First-principles data

compound  method  remark  result
Fe(110)/Ba3As2O8(01-12) junction  r2SCAN+rVV10  this method failed a lab check: work of separation  interface separation energy 0.969 J/m2
Pd7Se2(100)/Pd2Si(11-21) junction  r2SCAN+rVV10  -  interface separation energy 2.67 J/m2; shortest interatomic distance across the interface 2.28 Å; ΔΦ (Pd7Se2 relative to Pd2Si) 0.0773 eV
LiTl(100)/ScNi2(100) junction, fit 3  r2SCAN+rVV10  -  interface separation energy 2.34 J/m2; shortest interatomic distance across the interface 2.57 Å; ΔΦ (LiTl relative to ScNi2) -0.492 eV
GdAlO3(100)/GeS(001) junction  r2SCAN+rVV10  -  interface separation energy 0.741 J/m2; shortest interatomic distance across the interface 1.88 Å; interfacial dipole 0.162 eV
Nb(110)/SnNb2O6(001) junction  r2SCAN+rVV10  this method failed a lab check: work of separation  interface separation energy 2.43 J/m2
Fm-3m Ag(100) on Pnma IrGe(001)  r2SCAN+rVV10  -  interface separation energy 2.16 J/m2; shortest interatomic distance across the interface 2.52 Å; ΔΦ (Ag relative to IrGe) -0.434 eV
P21/m NbSe3(001) on R-3m RbNdS2(0001), fit 2  r2SCAN+rVV10  this method failed a lab check: work of separation  interface separation energy 0.322 J/m2
Im-3m Cs(110) on Ibam Ti6Ge5(010)  r2SCAN+rVV10  -  interface separation energy 0.885 J/m2; shortest interatomic distance across the interface 3.51 Å; ΔΦ (Cs relative to Ti6Ge5) -2.76 eV
TaN(10-10) [P-62m]/Pt(111) junction, fit 3  r2SCAN+rVV10  -  interface separation energy 4.40 J/m2; shortest interatomic distance across the interface 2.30 Å; ΔΦ (TaN relative to Pt) -1.23 eV
ZnO(0001)B/BP(111)A junction, fit 2  r2SCAN+rVV10  -  interface separation energy 3.61 J/m2; shortest interatomic distance across the interface 1.50 Å; interfacial dipole -0.633 eV
Os(0001) bonded to lithium niobate-structured LiTaO3(10−10)  r2SCAN+rVV10  this method failed a lab check: a work of adhesion's change between two substrates  work of interfacial separation per unit area 1.38 J/m2; interfacial work of adhesion (bounded above by 2γ of the metal) 1.38 J/m2; contact angle 128 deg
Cmcm VB(010) on P-6m2 WC(10-10), fit 3  r2SCAN+rVV10  -  interface separation energy 5.37 J/m2; shortest interatomic distance across the interface 1.79 Å; ΔΦ (VB relative to WC) -1.66 eV
P(010)/BaTe(100) junction  r2SCAN+rVV10  -  interface separation energy 0.416 J/m2; shortest interatomic distance across the interface 3.41 Å; interfacial dipole 0.432 eV
bilayer CaThBr6  r2SCAN+rVV10  -  separation work 0.347 J/m2; in-plane interlayer spring constant per unit area (k_∥) 43.4 GPa/nm; gap between the layers' outermost nuclei 1.66 Å
Cr3C2(001)/Au(110) junction  r2SCAN+rVV10  -  interface separation energy 3.28 J/m2; shortest interatomic distance across the interface 2.65 Å; ΔΦ (Cr3C2 relative to Au) -0.510 eV
I41/amd YSi2(001) on P-3m1 CaMg2Sb2(0001), fit 2  r2SCAN+rVV10  this method failed a lab check: work of separation  interface separation energy 0.807 J/m2
NiSi(111)/In(101) junction  r2SCAN+rVV10  -  interface separation energy 2.27 J/m2; shortest interatomic distance across the interface 2.51 Å; ΔΦ (NiSi relative to In) 0.536 eV
SrV2O6(001)/SrF2(110) junction  r2SCAN+rVV10  -  interface separation energy 0.602 J/m2; shortest interatomic distance across the interface 2.40 Å; interfacial dipole 1.47 eV
Lu2Ti2O7(110)/tetragonal BaTiO3(110) junction  r2SCAN+rVV10  -  interface separation energy 1.35 J/m2; shortest interatomic distance across the interface 1.82 Å; interfacial dipole -0.315 eV
PtSi(011)/NdTe(100) junction  r2SCAN+rVV10  -  interface separation energy 1.65 J/m2; shortest interatomic distance across the interface 2.80 Å; ΔΦ (PtSi relative to NdTe) 1.96 eV
CdZnTe2(100) [zincblende (110)]/BaTiSi3O9(0001) junction  r2SCAN+rVV10  -  interface separation energy 0.814 J/m2; shortest interatomic distance across the interface 1.86 Å; interfacial dipole -0.264 eV
ThNiSn(110)/TiO2(110) [P42/mnm] junction  r2SCAN+rVV10  -  interface separation energy 1.80 J/m2; shortest interatomic distance across the interface 2.23 Å; interfacial dipole -1.47 eV
Sb(0001) on SrO(110) (rock salt structure)  r2SCAN+rVV10  this method failed a lab check: a work of adhesion's change between two substrates  work of interfacial separation per unit area 0.760 J/m2; interfacial work of adhesion (bounded above by 2γ of the metal) 0.601 J/m2; contact angle 0 deg
Al(111)/Zn2V2O7(110) junction  r2SCAN+rVV10  this method failed a lab check: work of separation  interface separation energy 1.25 J/m2